Calculated properties

rev-vdW-DF2 run on orthorhombic barium dichloride(001) (Pnma), 9.4 Å thick film finished: EA = 2.04 eV
PBE run on Al4P2S3 (P-6m2), (11-20) surface, 15.1 Å film finished: theoretical E_g = 0.00 eV
PBEsol run on rocksalt zirconium(III) nitride (Fm-3m), oxygen at the nitrogen position, substituted fraction x = 1/16 finished: electronic density of states near the Fermi level (within about 0.4 eV) = 0.314 states/eV per atom
PBE run on Ca4Al6O13 (I-43m), F substituting for O (4-fold site), 1 in 26 finished: lattice constant a = 8.929 angstrom, avg. dopant–NN distance (4 neighbors) = 2.546 angstrom, ΔV/V (per-atom volumes) = 1.892 %
PBE run on HfPtSi (Pnma), neutral missing hafnium atom, 24-atom supercell, elemental reference states finished: formation energy = 3.40 eV
r²SCAN run on IrCuAl2(110) (Cmme), 8.7 Å thick film finished: γ_surf = 1.77 J m-2
rev-vdW-DF2 run on HfSnS2Se2 (P3m1), iron at the tin position, substituted fraction x = 1/4 finished: largest atomic spin magnetic moment = 1.640 μ_B
r²SCAN run on Ru2PtNi (Pmmm) finished: electronic density of states near the Fermi level (within about 0.2 eV) = 1.359 states/eV per atom, average electron speed at the Fermi level = 3.108 10⁵ m/s
BLYP run on Ba2BiTaO6 (I4/m), neutral Ba vacancy, 30-atom cell, from the pure elements (remark: doubtful: it includes the strain energy of another functional's geometry) finished: formation energy = 7.46 eV
vdW-DF-cx run on HfWN2(11-20) (P-6m2), 4.4 Å thick film finished: vacuum work function = 3.70 eV
PBEsol run on Cu3TaTe2Se2 (Cmm2) finished: Cu3TaTe4–Cu3TaSe4 mixing energy (P-43m endmembers as reference) = 1.277 meV atom⁻¹
PBEsol run on tellurium, thin (0001)-oriented layer, slab thickness of about 14 Å finished: lattice constant a = 4.319 angstrom, b = 7.481 angstrom, ⟨d_NN⟩ = 2.854 angstrom
r²SCAN run on GaBN2 (P3m1), neutral B vacancy, 36-atom cell, from the pure elements finished: formation energy = 6.12 eV
PBE run on Ba4Ti3SnO12 (R3m) finished: cell volume per atom = 13.8 A^3/atom
rev-vdW-DF2 run on GeBi2Te4 (R-3m), isolated sheet, 2 ML finished: theoretical E_g = 0.63 eV; vs experiment: bulk GeBi2Te4 (trigonal, R-3m): band gap 0.19 eV
PBE run on Mn3Cu2AuSn2 (Pm) finished: formation energy from the elements = 0.13 eV atom⁻¹
PW91 run on Pt2Mo-type VNi2 (Immm), (010) surface, 8.9 Å film (remark: doubtful: it includes the strain energy of another functional's geometry) finished: γ_surf = 2.85 J m-2
PBEsol run on Zr2N(001) (P4_2/mnm), 4.9 Å thick film finished: electronic density of states near the Fermi level (within about 0.2 eV) = 0.979 states/eV per atom
PBEsol run on ordered Ga0.5Al1.5O3 (R3), neutral missing aluminum atom (site 3 of 3), periodic cell with 40 atoms finished: largest atomic spin magnetic moment = 0.345 μ_B
B3LYP run on CsCuO2 (Cmcm), zinc at the copper position, 12.5% Zn-doped finished: theoretical HOMO-LUMO energy gap ΔE_HL = 2.296 eV, total spin magnetic moment of the cell = 1 μ_B, largest atomic spin magnetic moment = 0.225 μ_B
EAM (force field) run on CuAl(110) (P4/mmm), 6.2 Å thick film finished: γ_surf = 1.43 J m-2
r²SCAN run on Hf3ZrSi4Se2S2 (Cm) finished: theoretical maximum gap around the Fermi energy = 0.305 eV, theoretical HOMO-LUMO energy gap ΔE_HL = 0.305 eV
r²SCAN+D3(BJ) run on In4Ga2TeSe5 (Cm) finished: lattice constant a = 16.98 angstrom, b = 3.980 angstrom, lattice constant c = 12.49 angstrom, D_calc = 5.380 g/cm^3, ⟨d_NN⟩ = 2.583 angstrom, β (conventional cell) = 124.9 deg
LDA run on MnTaSe2Te2 (P-6m2), lead at the manganese position, substituted fraction x = 1/4 (remark: not the ground state; doubtful: it includes the strain energy of another functional's geometry) finished: energy of substitution = 1.61 eV
PET-OMat-S (machine-learned potential) run on Hg4SeSTe2 (Pm) finished: Hg2SeTe–Hg2STe mixing energy (P3m1 endmembers as reference) = -0.379 meV atom⁻¹
MACE-MPA-0 (machine-learned potential) run on MgCuO2(001) (I4_1/amd), 9.1 Å thick film finished: γ_surf = 0.27 J m-2
revPBE+D3(BJ) run on Hg2ZnCdTe4 (I-42m) finished: cell volume per atom = 32.9 A^3/atom
revPBE run on TiGeO4(010) (Cmmm), 16.3 Å thick film finished: E_vac − E_VBM = 7.47 eV
PET-OMat-S (machine-learned potential) run on 4H-SiC (P63mc), Al substituting for Si (site 1 of 2), 1 in 16 finished: energy of substitution = 1.41 eV
PET-MAD-S 1.6 (machine-learned potential) run on Ta2TiC3(001) (Immm), 14.0 Å thick film finished: γ_surf = 3.88 J m-2
optB88-vdW run on niobium(IV) selenide, neutral missing selenium atom in a sheet, with +2.4% equibiaxial in-plane strain applied to a 36-atom cell finished: vacuum work function = 5.58 eV
PBE+D3(BJ) run on Ta3Br8 (P-3m1), isolated sheet, 1 ML finished: ⟨d_NN⟩ = 2.630 angstrom, vertical distance between the top and bottom atoms = 3.803 angstrom, lattice constant a = 7.041 angstrom